- Co1 Cu1 Mg1 Zn1 (Pmmm): RPA@r2SCAN formation energy per atom 0.02 eV per atom
- Mg6 O8 Sn1 (Fm-3m): r2SCAN calculated bandgap 4.67 eV
- Cd1 In2 Pd3 Y3 (Amm2): PET-OMat-S (machine-learned potential) compression modulus 81 GPa
- Ga1 Hf3 Mn1 Sb2 Zr2 (Amm2), alternating spin-up and spin-down (001) planes: MS1 (remark: doubtful: it includes the strain energy of another functional's geometry) ΔE vs. FM start -9.22 meV per Mn atom
- hexagonal close-packed nickel: LDA density of electronic states g(E) within roughly 0.2 eV on either side of the Fermi level 1.935 states/eV per atom, spin polarization ratio near the Fermi energy -82.19 %, maximum local spin moment 0.615 Bohr magnetons [expt.: Ni (fcc, Fm-3m): ordered moment = 0.6 μB (for Ni, 0 K, neutron diffraction)]
- Mn1 Pd8 (I4/mmm), spin-unpolarized: PBEsol V/N 14.1 Å^3/atom
- AgAuGeO2 (C2/c), on the lattice of AgAuSnO2: r2SCAN (remark: doubtful) electron effective mass m* 1.46 m_e
- Mo1 S6 Y3 (R-3): SOGGA (remark: not the ground state) spin polarization ratio near the Fermi energy 31.64 %, maximum local spin moment 1.570 Bohr magnetons
- La2 Mg1 O6 V1 (R-3): r2SCAN magnetization M 0.10 μB per atom
- Co2 Ir1 Nb1 (Amm2), uniaxial strain ε = +2% along [010]: mBEEF density of electronic states g(E) within roughly 0.2 eV on either side of the Fermi level 0.735 states/eV per atom
- Ca1 Mg1 O7 V2 (C2): PET-OMAD-S (machine-learned potential) lowest optical-branch frequency at the BZ center (negative for an imaginary mode) 87.01 1/cm
- Mg3 O8 Si2 Sn1 (C2/m): BEEF-vdW reflectivity R(λ = 589 nm) 11.80 %, RI at 589 nm 2.047, 589 nm extinction coefficient 0.000, RI at 193 nm 1.814, 193 nm extinction coefficient 0.468
- Ba4 I1 Sb1 Te2 (I4/mmm): SG4 V/N 42.2 Å^3/atom
- Ni3AgInBi (P-6m2): HSE06 density of electronic states g(E) within roughly 0.2 eV on either side of the Fermi level 0.325 states/eV per atom
- Fe1 Nb8 (I4/mmm): PBEsol compression modulus 193 GPa
- As4 Ga1 In5 Sb2 (P3m1): r2SCAN a 4.377 angstrom, lattice parameter c 21.51 angstrom, density 5.523 g/cm³, mean NN distance 2.642 angstrom
- C8H8I4 (P2_1/c), uniaxial strain ε = +2% along [010]: r2SCAN electron effective mass m* 1.81 m_e
- Ti2Au2AlGa (P-4m2): PBEsol lowest optical-branch frequency at the BZ center (negative for an imaginary mode) 97.18 1/cm
- InGa5Al2P2As6 (Fmm2), -4.5% biaxial strain in the (001) plane, other dimensions held: r2SCAN electron effective mass m* 0.36 m_e
- LiHg2TlO4 (I-42m): LDA V/N 14.9 Å^3/atom
- Co1 Fe1 Ge1 Mo1 (F-43m): r2SCAN elastic stiffness coefficient c12 200.8 GPa, elastic stiffness coefficient c44 110.3 GPa, maximum local spin moment 1.432 Bohr magnetons, Poisson's ratio (Hill) 0.351, polycrystalline longitudinal sound velocity 5.935 km s⁻¹, polycrystalline transverse sound velocity 2.841 km s⁻¹
- Co1 In2 Sc3 (P4/mmm), under 5 GPa pressure: PBEsol density of electronic states g(E) within roughly 0.2 eV on either side of the Fermi level 0.579 states/eV per atom, local orbital moment on the most magnetic species 0.027 Bohr magnetons, spin polarization ratio near the Fermi energy -0.49 %
- BaCuO2 (barium cuprate) (P4/nmm): PBEsol density of electronic states g(E) within roughly 0.2 eV on either side of the Fermi level 0.623 states/eV per atom, spin polarization ratio near the Fermi energy -5.67 %, maximum local spin moment 0.066 Bohr magnetons
- Ir1 Sn4 (Ccce): HSE06 density of electronic states g(E) within roughly 0.2 eV on either side of the Fermi level 0.305 states/eV per atom
- Mg1 S1 Se1 Sn1 (P6_3mc): vdW-DF-cx (remark: doubtful: it includes the strain energy of another functional's geometry) formation energy per atom -0.86 eV per atom
- Mn1 O3 Zn1 (Cmcm): PBEsol formation energy per atom -1.42 eV per atom
- Al5 Pd1 Y1 (P4/mmm), uniaxial strain ε = -0.5% along [100]: v2-sregTM calculated bandgap 0.00 eV
- W3VSe8 (P-6m2): LDA calculated bandgap 0.00 eV
- Fe2Co3Pd4 (C2/m): PBEsol magnetization M 1.38 μB per atom
- Au1 V1 (P4/mmm): PBEsol formation energy per atom 0.02 eV per atom
- Se4 Sn5 (I4/m): r2SCAN density of electronic states g(E) within roughly 0.2 eV on either side of the Fermi level 0.463 states/eV per atom
- C16H10O4S10 (P-1): r2SCAN+D3(BJ) lowest optical-branch frequency at the BZ center (negative for an imaginary mode) 28.65 1/cm